DFT (LDA) gives ordered Sc0.5Al0.5N (Cmmm) a volume of 9.6 Å³/atom.
BEEF-vdW predicts that MgRbSbI6 (P312) (under 8 GPa) has a volume of 34.9 Å³/atom.
DFT (PBEsol) gives In4AlP3As2 (R3m) a volume of 25.4 Å³/atom.
PET-MAD-S 1.6+D3(BJ) (machine-learned potential) gives InGaSSe (P63mc) a volume of 25.3 Å³/atom.
DFT (r2SCAN) gives AlGaInN3 (P3m1) (+1% [0001] uniaxial strain) a volume of 12.5 Å³/atom.
LAK gives Sc3Al4Ge2 (P-62m) a volume of 18.2 Å³/atom.
DFT (PBEsol) predicts that TaTiCSi (Pmm2) has a volume of 13.7 Å³/atom.
DFT (PBEsol) gives LaLuO3 (P63/mmc) a volume of 15.8 Å³/atom.
DFT (r2SCAN) gives Zr3SnH (Pm-3m) a volume of 18.0 Å³/atom.
hybrid DFT (HSE06) predicts that CuV5 (Cmmm) has a volume of 12.9 Å³/atom.
DFT (PBEsol) predicts that CdMgSSe (R3m) (-0.75% biaxial strain in the (0001) plane) has a volume of 25.1 Å³/atom.
DFT (PBEsol) gives SnBa3S4 (Pmm2) (under 8 GPa) a volume of 25.1 Å³/atom.
hybrid DFT (HSE06) predicts that ordered BaGe1.5Si0.5 (P-6m2) has a volume of 27.4 Å³/atom.
r2SCAN+rVV10 gives Sr4SnTe5 (R-3m) a volume of 36.1 Å³/atom.
DFT (PBEsol) predicts that TlAsF6 (R-3) ((11-20)-plane biaxial strain: -3%) has a volume of 15.1 Å³/atom.
N12 predicts that NiCuO2 (C2/m) ((001)-plane biaxial strain: -1%) has a volume of 9.1 Å³/atom.